{"formula": "SrAgCrSe₃", "sg": "P2₁/m", "xc": "DFT-r2SCAN", "total magnetic moment per atom [Bohr magnetons per atom]": 0.50}
{"formula": "CrFe2Ru", "sg": "P4/mmm", "xc": "DFT-r2SCAN", "total magnetic moment per atom [Bohr magnetons per atom]": 0.81}
{"formula": "FrMnP4O12", "sg": "P21", "xc": "r2SCAN+U", "total magnetic moment per atom [Bohr magnetons per atom]": 0.22}
{"formula": "Lu2Co3Si5", "sg": "C2/c", "xc": "DFT-r2SCAN", "total magnetic moment per atom [Bohr magnetons per atom]": 0.00}
{"formula": "CoNi₄Zn", "sg": "P4/mmm", "xc": "DFT-r2SCAN", "total magnetic moment per atom [Bohr magnetons per atom]": 0.00}
{"formula": "La₄Cu₃Si", "sg": "Pmm2", "xc": "DFT-r2SCAN", "total magnetic moment per atom [Bohr magnetons per atom]": 0.00}
{"formula": "Li₂ScNpCl₈", "sg": "P2/m", "xc": "r2SCAN+rVV10", "total magnetic moment per atom [Bohr magnetons per atom]": 0.33}
{"formula": "Rb₂Ni(CO₃)₂", "sg": "R-3m", "xc": "r2SCAN+U", "total magnetic moment per atom [Bohr magnetons per atom]": 0.00}
{"formula": "CaY2Ni", "sg": "P4/mmm", "xc": "DFT-r2SCAN", "total magnetic moment per atom [Bohr magnetons per atom]": 0.00}
{"formula": "MnP₃O₉", "sg": "Cc", "xc": "r2SCAN+U", "total magnetic moment per atom [Bohr magnetons per atom]": 0.31}
{"formula": "Cs₂InPu₃O₁₂", "sg": "R-3m", "xc": "DFT-r2SCAN", "total magnetic moment per atom [Bohr magnetons per atom]": 0.28}
{"formula": "Ca₂ZnRhO₅", "sg": "Cmc2₁", "xc": "DFT-r2SCAN", "total magnetic moment per atom [Bohr magnetons per atom]": 0.11}
{"formula": "NaTl₃Np₂Te₆", "sg": "C2/m", "xc": "r2SCAN+rVV10", "total magnetic moment per atom [Bohr magnetons per atom]": 0.00}
{"formula": "Sc3IrAg", "sg": "Cmcm", "xc": "DFT-r2SCAN", "total magnetic moment per atom [Bohr magnetons per atom]": 0.25}
{"formula": "Ce₃ON₂", "sg": "Immm", "xc": "DFT-r2SCAN", "total magnetic moment per atom [Bohr magnetons per atom]": 0.00}
{"formula": "YCoGa₃", "sg": "Pm-3m", "xc": "DFT-r2SCAN", "total magnetic moment per atom [Bohr magnetons per atom]": 0.07}
{"formula": "Ti₂Ni₉Cu", "sg": "P4/mmm", "xc": "DFT-r2SCAN", "total magnetic moment per atom [Bohr magnetons per atom]": 0.16}
{"formula": "V₃Br₈", "sg": "R-3m", "xc": "r2SCAN+U+rVV10", "total magnetic moment per atom [Bohr magnetons per atom]": 0.64}
{"formula": "Mn₂FeCo", "sg": "F-43m", "xc": "DFT-r2SCAN", "total magnetic moment per atom [Bohr magnetons per atom]": 1.08}
{"formula": "Rb₂EuI₄", "sg": "Pbam", "xc": "r2SCAN+rVV10", "total magnetic moment per atom [Bohr magnetons per atom]": 1.00}
{"formula": "CrPt₉In₂", "sg": "P4/mmm", "xc": "DFT-r2SCAN", "total magnetic moment per atom [Bohr magnetons per atom]": 0.00}
{"formula": "C₁₄H₁₄CuN₄O₈", "sg": "P-1", "xc": "r2SCAN+rVV10", "total magnetic moment per atom [Bohr magnetons per atom]": 0.02}
{"formula": "Ba₂Cu₇(AsO₄)₆", "sg": "P-1", "xc": "DFT-r2SCAN", "total magnetic moment per atom [Bohr magnetons per atom]": 0.03}
{"formula": "NbMoBr₆Cl₄", "sg": "P1", "xc": "r2SCAN+U+rVV10", "total magnetic moment per atom [Bohr magnetons per atom]": 0.08}
{"formula": "MnRh₆Ir", "sg": "P4/mmm", "xc": "DFT-r2SCAN", "total magnetic moment per atom [Bohr magnetons per atom]": 0.00}
{"formula": "Nb₂Co₃Pt₄", "sg": "C2/m", "xc": "DFT-r2SCAN", "total magnetic moment per atom [Bohr magnetons per atom]": 0.61}
{"formula": "PbUBr6", "sg": "C2/c", "xc": "r2SCAN+rVV10", "total magnetic moment per atom [Bohr magnetons per atom]": 0.25}
{"formula": "Cs₃PuO₄(OH)₂·H₂O", "sg": "P2₁/c", "xc": "DFT-r2SCAN", "total magnetic moment per atom [Bohr magnetons per atom]": 0.07}
{"formula": "La6RuTe5", "sg": "C2/m", "xc": "r2SCAN+rVV10", "total magnetic moment per atom [Bohr magnetons per atom]": 0.00}
{"formula": "CrPt₂Cu", "sg": "Pmmm", "xc": "DFT-r2SCAN", "total magnetic moment per atom [Bohr magnetons per atom]": 0.00}
{"formula": "Cu2PuBr6", "sg": "P21/c", "xc": "r2SCAN+U+rVV10", "total magnetic moment per atom [Bohr magnetons per atom]": 0.44}
{"formula": "La6FeGe2", "sg": "P-62m", "xc": "DFT-r2SCAN", "total magnetic moment per atom [Bohr magnetons per atom]": 0.00}